Simulation summary

crystal & system & theory & remark & ¹⁷O quadrupolar coupling constant C_Q [MHz] \\
\hline
a-InGaZnO4 model prepared by cooling at 270 K/ps & O atom (bonded to 1 In, 1 Ga and 1 Zn; 3.52 Å from the defect) at an O vacancy holding one H (charge +1; as H on metal; the missing O was bonded to 1 In, 1 Ga and 2 Zn; nearest metals Ga at 1.9 Å, Zn at 2.4 Å, Zn at 2.5 Å, In at 2.8 Å and Ga at 3.3 Å) & LAK on r2SCAN geometries & such values missed their lab check; a learned potential made the glass & -4.44 \\